Computed values

| crystal | symmetry | functional | L* (CIELAB colour) | CIELAB a* | b* coordinate in CIELAB colour space | chroma C* |
|---|---|---|---|---|---|---|
| Sc2RhGa8 | P4/mmm | DFT (r2SCAN) | 83 | 0.00 | 0.00 | 0.00 |
| IrNSr | P4_2/mmc | DFT (r2SCAN) | 71 | 15 | -1 | 15 |
| NiSZr3 | Pnma | DFT (r2SCAN) | 77 | 1 | 2 | 2 |
| Ba2SnZn | Fm-3m | DFT (r2SCAN) | 84 | -7 | -2 | 7 |
| Pd3PtY4 | Pm | DFT (r2SCAN) | 75 | 2 | 3 | 3 |
| CNbPTi | P-3m1 | DFT (r2SCAN) | 76 | 1 | 0.00 | 1 |
| AgLu2Os | Fm-3m | DFT (r2SCAN) | 74 | 5 | 2 | 5 |
| HgAsP | Cm | r2SCAN+rVV10 | 71 | 0.00 | -2 | 2 |
| GeRhSc2 | P2_1/m | DFT (r2SCAN) | 76 | 1 | 5 | 5 |
| CaGa3 | P6_3/mmc | DFT (r2SCAN) | 87 | 0.00 | 3 | 3 |
| AgCoLa3 | C2/m | DFT (r2SCAN) | 81 | 0.00 | 2 | 2 |
| bcc beryllium | - | DFT (r2SCAN) | 69 | 3 | -3 | 5 |